Simulation summary

r2SCAN predicts that Sr2Au4Sn3Sb (space group P-4m2) has a Sr 4d partial density of states at the Fermi level per eV per Sr atom of 0.34, an Au 5d partial density of states at the Fermi level per eV per Au atom of 0.10, a Sn 5s partial density of states at the Fermi level per eV per Sn atom of 0.056, a Sn 5p partial density of states at the Fermi level per eV per Sn atom of 0.51, a Sb 5s partial density of states at the Fermi level per eV per Sb atom of 0.077 and a Sb 5p partial density of states at the Fermi level per eV per Sb atom of 0.41. r2SCAN gives Co3Sn2Se2 (space group R-3m) a Co 3d partial density of states at the Fermi level per eV per Co atom of 0.48, a Sn 5s partial density of states at the Fermi level per eV per Sn atom of 0.066, a Sn 5p partial density of states at the Fermi level per eV per Sn atom of 0.084 and a Se 4p partial density of states at the Fermi level per eV per Se atom of 0.17. r2SCAN predicts that Pt2Ge (space group Pnma) has a Pt 5d partial density of states at the Fermi level per eV per Pt atom of 0.16, a Ge 4s partial density of states at the Fermi level per eV per Ge atom of 0.055 and a Ge 4p partial density of states at the Fermi level per eV per Ge atom of 0.19. r2SCAN predicts that FeGe3 (space group P-1) has a Fe 3d partial density of states at the Fermi level per eV per Fe atom of 0.50, a Ge 4s partial density of states at the Fermi level per eV per Ge atom of 0.029 and a Ge 4p partial density of states at the Fermi level per eV per Ge atom of 0.12. r2SCAN gives GdY2Pd3In3 (space group Amm2) a Gd 5d partial density of states at the Fermi level per eV per Gd atom of 0.81, a Gd 4f partial density of states at the Fermi level per eV per Gd atom of 0.060, an Y 4d partial density of states at the Fermi level per eV per Y atom of 0.95, a Pd 4d partial density of states at the Fermi level per eV per Pd atom of 0.17, an In 5s partial density of states at the Fermi level per eV per In atom of 0.029 and an In 5p partial density of states at the Fermi level per eV per In atom of 0.69. r2SCAN predicts that La2Pd8P (space group Amm2) has a La 5d partial density of states at the Fermi level per eV per La atom of 0.28, a La 4f partial density of states at the Fermi level per eV per La atom of 0.045, a Pd 4d partial density of states at the Fermi level per eV per Pd atom of 0.28 and a P 3p partial density of states at the Fermi level per eV per P atom of 0.49. r2SCAN gives Sr4Zn3In (space group I4/mmm) a Sr 4d partial density of states at the Fermi level per eV per Sr atom of 0.59, a Zn 3d partial density of states at the Fermi level per eV per Zn atom of 0.004, an In 5s partial density of states at the Fermi level per eV per In atom of 0.031 and an In 5p partial density of states at the Fermi level per eV per In atom of 0.96. r2SCAN gives WMoCr2 (space group P4/mmm) a W 5d partial density of states at the Fermi level per eV per W atom of 0.25, a Mo 4d partial density of states at the Fermi level per eV per Mo atom of 0.30 and a Cr 3d partial density of states at the Fermi level per eV per Cr atom of 0.53. r2SCAN gives LaPd2As2 (space group I4/mmm) a La 5d partial density of states at the Fermi level per eV per La atom of 0.31, a La 4f partial density of states at the Fermi level per eV per La atom of 0.097, a Pd 4d partial density of states at the Fermi level per eV per Pd atom of 0.22, an As 4s partial density of states at the Fermi level per eV per As atom of 0.031 and an As 4p partial density of states at the Fermi level per eV per As atom of 0.25. r2SCAN gives Ce2Rh6P (space group Fm-3m) a Ce 5d partial density of states at the Fermi level per eV per Ce atom of 0.10, a Ce 4f partial density of states at the Fermi level per eV per Ce atom of 0.40, a Rh 4d partial density of states at the Fermi level per eV per Rh atom of 0.75 and a P 3p partial density of states at the Fermi level per eV per P atom of 0.099. r2SCAN gives iron(III) selenide (space group C2/m) a Fe 3d partial density of states at the Fermi level per eV per Fe atom of 0.29 and a Se 4p partial density of states at the Fermi level per eV per Se atom of 0.14. r2SCAN predicts that TiMn2Ir3 (space group Cmmm) has a Ti 3d partial density of states at the Fermi level per eV per Ti atom of 0.12, a Mn 3d partial density of states at the Fermi level per eV per Mn atom of 0.19 and an Ir 5d partial density of states at the Fermi level per eV per Ir atom of 0.41. r2SCAN predicts that MoNi14Pt (space group Amm2) has a Mo 4d partial density of states at the Fermi level per eV per Mo atom of 0.99, a Ni 3d partial density of states at the Fermi level per eV per Ni atom of 1.03 and a Pt 5d partial density of states at the Fermi level per eV per Pt atom of 0.31. r2SCAN predicts that TaNiVS4 (space group Imma) has a Ni 3d partial density of states at the Fermi level per eV per Ni atom of 0.71, a Ta 5d partial density of states at the Fermi level per eV per Ta atom of 0.44, a V 3d partial density of states at the Fermi level per eV per V atom of 0.43 and a S 3p partial density of states at the Fermi level per eV per S atom of 0.11. r2SCAN predicts that CaYCu2Ga4 (space group Amm2) has a Ca 3d partial density of states at the Fermi level per eV per Ca atom of 0.25, an Y 4d partial density of states at the Fermi level per eV per Y atom of 0.57, a Cu 3d partial density of states at the Fermi level per eV per Cu atom of 0.065, a Ga 4s partial density of states at the Fermi level per eV per Ga atom of 0.029 and a Ga 4p partial density of states at the Fermi level per eV per Ga atom of 0.20. r2SCAN predicts that Sc4PdAg2Al (space group R-3m) has a Sc 3d partial density of states at the Fermi level per eV per Sc atom of 0.97, a Pd 4d partial density of states at the Fermi level per eV per Pd atom of 0.13, an Ag 4d partial density of states at the Fermi level per eV per Ag atom of 0.083 and an Al 3p partial density of states at the Fermi level per eV per Al atom of 0.35.